| Formula | Space group | System | Method | Remark | Result |
|---|---|---|---|---|---|
| C14 ScOs₂ | - | - | r2SCAN | not checked against measurements | Fermi surface area summed over both spins 28.4 Å⁻²; mean Fermi velocity 3.71 ×10⁵ m/s; density of states at the Fermi level 0.882 states/(eV atom) |
| H₂* ⟶ 2 H* on Al₃Ti(110) with Al termination | - | - | rev-vdW-DF2 | DFT didn't follow the whole path | H-H distance in the transition state (breaking bond) 0.78 Å; magnitude of the transition state's imaginary frequency (rigid slab) 420 cm-1; net Bader charge on the adsorbate in the transition state -0.11 e; zero-point correction to the forward barrier 0.03 eV |
| process RhS(g) + e⁻ → Rh⁺(g) + S(g) + 2e⁻ | - | - | B2GP-PLYP-D3(BJ)//ωB97X-D3(BJ) | not checked against measurements; an atom's spin-orbit lowering may be too small | thermochemical threshold energy at 0 K 11.12 eV |
| wurtzite GaN with Mg on 12.5% of the cation sites and Zr on 12.5% of the cation sites | - | stress-free, one quasi-random Ga36Mg6Zr6N48 cell, uniform polarization reversal through the layered hexagonal structure | HSE06 on r²SCAN+rVV10 geometries | - | calculated band gap (at the transition state) 2.5 eV |
| NH₃ adsorbed on the Al/Ni termination of NiAl(110) | - | - | optB88-vdW//rev-vdW-DF2 | the same calculation in rev-vdW-DF2 missed its lab check on binding energies | harmonic free energy of adsorption at 10 Pa (200 °C) 0.22 eV; harmonic free energy of adsorption at 10 Pa (300 °C) 0.43 eV; harmonic free energy of adsorption at 10 Pa (400 °C) 0.64 eV |
| non-crystalline SiBCN with 8 atom % H (represented by Si₂₈B₂₄N₅₄C₈H₁₀) | - | reaction Si-C + H2O → Si-OH + H-C of one molecule with one Si-C bond, for a single 1.82 Å bond selected for its low transition-state energy, attacked Si coordinated by 3 N and 1 C, leaving C by 1 B and 2 Si at 106° and 133° to that bond | PBE0-D3(BJ) on r²SCAN+rVV10 geometries | the glass is a bond-switching model; this glass's gap and easiest reactions may be those of defects | calculated gap of the cell at Γ (before the molecule comes) 3.94 eV; calculated gap of the cell at Γ (with the molecule beside it, before it reacts) 4.08 eV |
| bare Ru(0001) | - | reaction Ru(chd)(CO)3 → Ru(chd)(CO)2* + CO* (Ru(chd)(CO)3 = tricarbonyl(1,3-cyclohexadiene)ruthenium) at a full inhibitor layer of acetic acid (bound by AcOH → C2H3O2* + ½ H2; 7.6 per nm²), less one molecule per cell,, 1.57 nm² cell, gas at 10 Pa | transition-state theory on rev-vdW-DF2//r²SCAN+rVV10 | not checked against measurements; from a constrained structure, not a true saddle; the final products' energy is unknown; the inhibitors move aside, over an unknown barrier; with estimated vibrations | log10 of the net rate per site in s⁻¹, ignoring competing reactions (150 °C) -38.2; log10 of the net rate per site in s⁻¹, ignoring competing reactions (250 °C) -31.7; log10 of the net rate per site in s⁻¹, ignoring competing reactions (350 °C) -27.2 |
| TaN | Fm3̄m | randomly distributed Cl_N substitutional defects, concentration 6% on the nitrogen sublattice, 2.9 per 100 sites overall | r²SCAN on PBEsol geometries | the perfect host distorts too | rough share of the projected density of states at the Fermi level (on Ta) 88 %; rough share of the projected density of states at the Fermi level (on N) 11 %; rough share of the projected density of states at the Fermi level (on Cl) 0.0 % |
| gaseous MoOS2 | - | name: oxodisulfidomolybdenum | ωB97X-D3(BJ) | - | zero-point energy 0.180 eV |
| melt-quenched amorphous InGaZnO₄ (quench rate 270 K/ps) | - | O atom (bonded to 1 In, 2 Ga and 1 Zn; 3.75 Å from the defect) at interstitial H (charge -1; as a hydroxyl; nearest metals Ga at 2.2 Å, In at 2.6 Å, In at 2.6 Å, Zn at 2.9 Å and In at 3.4 Å) | HSE06 on r²SCAN geometries | such values missed their lab check; a learned potential made the glass; it may ionize in a larger cell; metals trap two of the electrons, and in HSE06 such forms are almost never as stable as charge +1 | quadrupole coupling C_Q of ¹⁷O -1.75 MHz |
| gas-phase EI fragmentation pathway In(SiH₃)₂ + e⁻ → [In(SiH₃)]⁺ + SiH₃ + 2e⁻ | - | - | PBE0-D3(BJ)//ωB97X-D3(BJ) | not checked against measurements | thermochemical threshold energy at 0 K 8.39 eV |
| HF₂⁻ attack in aqueous solution that breaks the Si–Si bond of Si(OH)-Si below the dimer of a nine-atom Si(100) cluster passivated with hydrogen | - | extra explicit waters: 3, etchant: 1 M, mechanism: associative | ωB97M-V/SMD//B3LYP-D4 | this method missed its lab check | Gibbs energy barrier at 25 °C (largest rise from the reactants or any minimum reached first) 56.8 kJ/mol; log10 of the Eyring rate per bond in s⁻¹ (25 °C, 1 mol/L of etchant) 2.8; log10 of the second-order Eyring rate constant per bond in L mol⁻¹ s⁻¹ (25 °C, dilute limit) 2.8 |